[GGA-PBE] beta-Ge3N4 [P63/m]: calculated density = 5.118 g cm⁻³, mean nearest-neighbour (NN) spacing = 1.852 Å, lattice parameter a = 8.122 Å, cell parameter along the c axis = 3.111 Å, mean distance between the germanium site and the 4 closest atoms = 1.855 Å; vs observed: a = 8.038, c = 3.074 Å (β); Ge3N4 (rhombohedral, R-3): density 5.25 g/cm³ (pycnometry)